Simulation summary

Within MACE-MPA-0 (machine-learned potential), ZrMoN2 in P-3m1 ([1-100] axis strained uniaxially by -1%) is found to have a volume of 11 Å³/atom.

Within r²SCAN, Hf3SnO8 in P-4m2 (at a pressure of 6 GPa) is found to have an electron effective mass of 0.47 m_e.

MgGeSb2 in Pna2_1 (biaxially strained by -1% in the (001) plane) was studied in GGA-PBEsol (remark: doubtful: the gap is so narrow that the bands may be inverted), where its hole mass (harmonic mean over directions) equals 0.103 m_e.

Within PBE+D3(BJ), PSe in P-3m1 is found to have a density of 4.737 g/cm³, a mean distance to the nearest neighbour of 2.511 Å, a lattice constant a of 3.589 Å, a lattice constant c of 20.73 Å and a mean distance from the P site to its 6 nearest neighbours of 2.626 Å.

In2Al4As4BiP in P3m1 was studied in GGA-PBEsol, where its volume equals 25 Å³/atom.

ordered GaSb0.75P0.25 in P-43m (biaxially strained by +0.5% in the (001) plane) was studied in GGA-PBEsol, where its volume equals 26 Å³/atom.

PbZrO3 in P4mm was studied in GGA-PBEsol, where its lowest optical phonon at the zone centre (negative if imaginary) equals -57.09 cm⁻¹.

In2AlGaO6 in R3 (+1.5% shear strain between [1-100] and [0001]) was studied in DFT-LDA, where its electron effective mass equals 0.23 m_e.